First-principles data

Formula & Symmetry & System & Method & Remark & Result \\
\hline
Ba1 In2 Te4 & P4/nbm & - & r2SCAN+D3(BJ)-ATM & - & hole effective mass (harmonic mean over directions) 0.327 m₀ \\
Bi1 In6 Ni4 Sb1 & Amm2 & - & optPBE-vdW & - & electronic DOS in a window of about ±0.4 eV centered on the Fermi energy 0.486 states/eV per atom \\
Ni1 Rh1 Y3 (110) & P2$_1$/m & 13.7-Å-thick slab & HSE06 & - & electronic DOS in a window of about ±0.2 eV centered on the Fermi energy 0.601 states/eV per atom \\
Ca1 In4 Mn1 Se8 & R3m & Si-for-In substitution (SiIn) (6-fold site), 1 of 8 replaced & rMS-RPBEl & doubtful: it includes the strain energy of another functional's geometry & substitutional energy 1.35 eV \\
Ta5Mn4Fe & P4/mmm & - & PET-OMat-S (machine-learned potential) & - & E$_f$ -0.27 eV atom⁻¹ \\
PbMn2Br6 & C2/m & - & r2SCAN+rVV10 & - & theoretical energy gap 2.84 eV \\
Co7 Ir1 Rh6 & P3m1 & - & PET-OMat-S (machine-learned potential) & - & Voigt–Reuss–Hill shear modulus 107.1 GPa; Hill Young's modulus E$_H$ 271.2 GPa; elastic constant C$_{11}$ 361.8 GPa; elastic constant C$_{12}$ 119.0 GPa; elastic constant C$_{13}$ 104.3 GPa; elastic constant C$_{33}$ 360.8 GPa \\
tantalum dihydride & - & (111)-cut slab, thickness ~10 Å, Cl replacing the outermost H atoms & HSE12 & - & E$_{vac}$ − E$_F$ 3.55 eV \\
Mg2Zn2Se3Te & Cm & - & r2SCAN+D3(BJ) & - & E$_f$ -1.03 eV atom⁻¹ \\
LaAg9Zn3 & P-1 & neutral Zn interstitial, 26-atom cell, from the pure elements & vdW-DF-cx & doubtful: it includes the strain energy of another functional's geometry & formation energy 1.26 eV \\
Ga7 Hf1 & Fm$\bar{3}$m & Pb-for-Ga substitution (PbGa) (next to 12 Ga), 1 of 28 replaced & SG4 & - & electronic DOS in a window of about ±0.4 eV centered on the Fermi energy 0.469 states/eV per atom \\
rock-salt HfN & Fm-3m & Rh substituting for Hf, 1 in 16 & PBEsol & - & electronic DOS in a window of about ±0.4 eV centered on the Fermi energy 0.367 states/eV per atom; spin polarization near the Fermi level -6.17 %; total magnetization of the cell 1.639 μ_B; maximum atom-resolved spin moment 1.047 μ_B \\